First-principles data

| formula | system | theory | remark | change in work function on coating [eV] |
|---|---|---|---|---|
| bare RuAl(110) surface | ordered monolayer of the carboxylic acid C11H5F17O2 (R-COOH → RCOO* + ½ H2, R = 1H,1H,2H,2H-perfluorodecyl), 2.66 molecules per nm², 1 per cell | r²SCAN+rVV10 on rev-vdW-DF2 geometries | this kind of calculation missed its lab check; r2SCAN+rVV10's magnetism here may be an artefact; such changes were mostly too negative | -0.51 |